Computed values

DFT (PBE) run on LaLuAl2O6 in I-42m, #121, uniaxial [110] strain of +1% finished: conduction-band effective mass = 0.76 mₑ
PBE+D3(BJ)+U run on orthorhombic ZnSiN2 in Pna2_1, #33 finished: conduction-band effective mass = 0.34 mₑ
DFT (PBE) run on GeC2O6 in C222, #21 finished: conduction-band effective mass = 0.72 mₑ
DFT-LDA run on α-cristobalite-like CO2 finished: conduction-band effective mass = 0.91 mₑ
DFT (PBEsol) run on CaPbAl4Te8 in P422, #89 finished: conduction-band effective mass = 0.25 mₑ
PBEsol+D3 run on Na2SiO3 in Cmc2_1, #36 finished: conduction-band effective mass = 0.47 mₑ
PBE+D3(BJ) run on AlB3N4 in Imm2, #44 finished: conduction-band effective mass = 0.66 mₑ
DFT (PBE) run on ordered MgZr0.5Ti0.5O3 in P4mm, #99 finished: conduction-band effective mass = 0.50 mₑ
DFT (PBE) run on 14H-SiC, (0001) plane strained biaxially by -3.6%, remaining dimensions unchanged finished: conduction-band effective mass = 0.52 mₑ; vs lab value: unstrained SiC (phase not stated): electron mass = 0.6 m_e
DFT-LDA run on CsRbSnF6 in P3m1, #156 finished: conduction-band effective mass = 0.66 mₑ
RPBE run on In2SbBr, sheet, on the lattice of In2SbCl finished: conduction-band effective mass = 0.34 mₑ
r2SCAN meta-GGA run on LiBiTi2O6 in R3, +2% biaxial strain in the (0001) plane, other dimensions held (remark: doubtful) finished: conduction-band effective mass = 1.87 mₑ
RPBE+U run on TiSi2O6 in C222, #21, (100) plane strained biaxially by -1.5% finished: conduction-band effective mass = 3.04 mₑ
DFT (PBE) run on HgInGaTe4 in I-4, +2.25% biaxial strain in the (001) plane finished: conduction-band effective mass = 0.08 mₑ
PBE+D3(BJ) run on W2Mo2S3Se5 in P3m1, -2% biaxial strain in the (0001) plane finished: conduction-band effective mass = 0.49 mₑ
DFT (PBEsol) run on ZnCd2WN4 in Pc, #7 finished: conduction-band effective mass = 0.74 mₑ